Simulation summary

## Cl$_{10}$Cs$_{4}$ORu$_{2}$ (Pbca), ruthenium-99 Mössbauer spectra
r2SCAN+rVV10 results
isomer shift against Ru metal (Ru): -0.36 mm/s
quadrupole coupling (Ru): 0.78 mm/s
field gradient Vzz (Ru): 10.0 ×10²¹ V/m²
field gradient's asymmetry (Ru): 0.14

## Ga$_{5}$Sc$_{4}$Zr (P4/mmm)
r²SCAN results
electrons per atom (filled shells, Ga 4p): 2.4
band centre from the Fermi level (filled shells, Ga 4p): -2.66 eV

## C9H9NO3S (P-1)
r2SCAN+rVV10 shifted to the HSE06 gap results
refractive index at 589 nm (nearly perpendicular to the bc plane): 1.58
refractive index at 589 nm (at 52° from b): 1.94
refractive index at 589 nm (at 30° from c): 1.99

## V2Ru5Si (Pbam)
r²SCAN results
resistivity times mean free path along worst axis: 28.9 ×10⁻¹⁶ Ω m²

## C6H6Cl2N4O2 (P-1)
r2SCAN+rVV10 results
mean Bader charge (C): 1.15 e
mean Bader charge (H): 0.15 e
mean Bader charge (O): -1.19 e
mean Bader charge (N): -1.27 e
mean Bader charge (Cl): -0.18 e

## BaInIrZn$_{2}$ (P4/mmm)
r²SCAN results
reflectance (450 nm): 47 %
reflectance (550 nm): 41 %
reflectance (633 nm): 38 %
reflectance (650 nm): 37 %

## Ga$_{3}$La$_{2}$Rh$_{4}$Sc (P$\bar{4}$m2)
r²SCAN results
mean Bader charge (La): 1.55 e
mean Bader charge (Sc): 1.48 e
mean Bader charge (Rh): -1.18 e
mean Bader charge (Ga): 0.04 e

## Au$_{3}$LiSn$_{4}$ (P6$_{3}$mc)
r²SCAN results
electrons per atom (filled shells, Au 5d): 9.6
band centre from the Fermi level (filled shells, Au 5d): -5.25 eV
electrons per atom (filled shells, Sn 5s): 1.6
band centre from the Fermi level (filled shells, Sn 5s): -7.15 eV
electrons per atom (filled shells, Sn 5p): 2.7
band centre from the Fermi level (filled shells, Sn 5p): -3.29 eV